DFT results

intermetallic Hf4FeGa [No. 124], Sn-for-Ga substitution (Sn_Ga), 1 out of 4 by LDA (remark: doubtful: it includes the strain energy of another functional's geometry) -> ΔE_sub 0.27 eV
sodium aluminum silicide NaAlSi [No. 129], (100) surface, 6.2 Å thick layer by r²SCAN -> density of states within about 0.2 eV of the Fermi energy 0.294 states/eV per atom
D022 TaAl3 [I4/mmm], Li substituting for Al (site 1 of 2), 1 in 27 by HSEsol -> density of states within about 0.4 eV of the Fermi energy 0.195 states/eV per atom
MgPbBr4 [P2/m], sheet, 2 layers by r2SCAN+D3(BJ) -> electron effective mass 0.39 m0
hafnium zirconium nitride HfZr4N [No. 2], (110) surface, 3.7 Å thick layer by HSE03 (remark: doubtful: it includes the strain energy of another functional's geometry) -> surface energy σ 1.95 J/m²
cadmium cyanamide (CdCN2) [No. 122], (110) surface, 6.9 Å thick layer by HSE -> electron affinity (EA) 2.92 eV
zirconium rhodium germanide Zr4RhGe [No. 97], (100) surface, 6.5 Å thick layer by HISS+SOC -> density of states within about 0.2 eV of the Fermi energy 0.845 states/eV per atom
intermetallic Nb3Ag2 [No. 139] by r²SCAN -> cell volume per atom 17.7 Å³/atom
Sc5SbTe4 [No. 87], (100) surface, 9.2 Å thick layer by vdW-DF-cx (remark: doubtful: it includes the strain energy of another functional's geometry) -> surface energy σ 0.81 J/m²
Sr2Ca2S3O [No. 44] by r²SCAN -> electron effective mass 0.45 m0
CsCl-type OsAl, (110) surface, 10.6 Å thick layer by r²SCAN -> density of states within about 0.2 eV of the Fermi energy 0.854 states/eV per atom
chromium silver sulfide Cr2AgS4 [No. 141], Hg-for-Ag substitution (Hg_Ag), 1 out of 4 by PBEsol+DMFT -> maximum long-time d-shell magnetic moment in the paramagnetic phase 2.971 μ_B, max. instantaneous d moment 3.228 μ_B
intermetallic TiCu2 [No. 191], (10-10) surface, 14.5 Å thick layer by mTASK -> density of states within about 0.2 eV of the Fermi energy 0.664 states/eV per atom
TaNi4Cu [F-43m], Fe substituting for Ni, 1 in 16 by r²SCAN -> length of lattice vector a 6.570 Å, mean dopant-site bond length (CN = 6) 2.300 Å, relative change in mean atomic volume 0.782 %
intermetallic Ru7Co3 [No. 187], Ga-for-Co substitution (Ga_Co) (site 2 of 2), dopant: Ga, 11.1% by r²SCAN -> length of lattice vector a 2.675 Å, cell length c 20.85 Å, mean dopant-site bond length (CN = 12) 2.655 Å, relative change in mean atomic volume 0.868 %
Ba4TeSeH4 [No. 65] by HSE -> calculated E_g 2.68 eV